Calculated properties

At the WC level, orthorhombic ordered RbTa0.5Nb0.5O3 (Imm2) (shear strain of +3.38% between the [010] and [100] directions) shows a calculated smallest direct gap of 2.347 eV.
According to PBEsol, monoclinic CdAg2GeTe3Se (Cm) has a volume of 29.7 Å³/atom.